First-principles data

1. PtCu2Al (P2/m): PET-OMAD-S (machine-learned potential) compression modulus 167 GPa
2. AlCuNb$_4$ (I422): SevenNet-0 (machine-learned potential) compression modulus 169 GPa
3. W$_5$Ta (Cmmm): EAM (force field) compression modulus 288 GPa
4. AlYLaAg (F$\bar{4}$3m): MACE-MPA-0 (machine-learned potential) compression modulus 54 GPa
5. SrBaNaO$_6$I (R3): MACE-MPA-0 (machine-learned potential) compression modulus 38 GPa
6. GaCa$_4$P (P4/mmm): PET-MAD-S 1.6 (machine-learned potential) compression modulus 35 GPa
7. AgAu$_2$Y$_3$ (P4/mmm): PET-MAD-S 1.6 (machine-learned potential) compression modulus 75 GPa
8. SnCaPb$_2$Te$_4$ (P2/m): DFT (PBEsol) compression modulus 44 GPa
9. AuKRbSb (P2$_1$/m): BEEF-vdW compression modulus 15 GPa
10. Ru$_4$FeMnTi$_2$ (I4/mmm): PET-OMat-S (machine-learned potential) compression modulus 204 GPa
11. ordered InP$_{0.25}$As$_{0.75}$ (Pm): DFT (r2SCAN) compression modulus 60 GPa
12. GaIn$_2$AsSb$_2$ (I$\bar{4}$m2): DFT (PBEsol) compression modulus 49 GPa
13. Na$_3$K$_3$O$_2$S (Cm): DFT (r2SCAN) compression modulus 22 GPa
14. ReCrB2 (Amm2): PET-OMat-S (machine-learned potential) compression modulus 311 GPa
15. ordered K$_{0.5}$Rb$_{0.5}$Au (P4/mmm): PET-OMAD-S (machine-learned potential) compression modulus 16 GPa
16. CuScBaTe$_3$ (Cmcm): PET-OMAD-S (machine-learned potential) compression modulus 41 GPa
17. MoIr7 (Fm-3m): BEEF-vdW compression modulus 323 GPa
18. InTl$_2$LuCl$_6$ (R3): DFT (PBEsol) compression modulus 17 GPa
19. ordered In$_{0.4}$Ga$_{0.2}$Al$_{0.4}$N (I$\bar{4}$m2): SevenNet-l3i5 (machine-learned potential) compression modulus 156 GPa
20. AuYSe$_2$ (R$\bar{3}$m): PET-OMat-S (machine-learned potential) compression modulus 45 GPa
21. YCaSeS (R3m): MACE-MPA-0 (machine-learned potential) compression modulus 66 GPa
22. Zn$_2$Ag$_4$Ge (Cmmm): PET-OMat-S (machine-learned potential) compression modulus 77 GPa
23. TaSiP$_2$ (Amm2): DFT (PBEsol) compression modulus 147 GPa
24. GaInMnTe$_4$ (I$\bar{4}$): DFT (PBEsol) (remark: not the ground state) compression modulus 30 GPa